| Formula | Symmetry | Theory | Result |
|---|---|---|---|
| Cs2YMn3Cl12 | R-3m | r2SCAN+U+rVV10 | E_f -1.9 eV atom⁻¹ |
| TlAgScCl6 | C2 | r2SCAN+rVV10 | convex hull distance ΔE_hull 64 meV atom⁻¹; cohesive energy per atom 3.51 eV atom⁻¹; D_calc 3.75 g cm⁻³; energy of formation including the spin-orbit interaction -1.537 eV atom⁻¹ |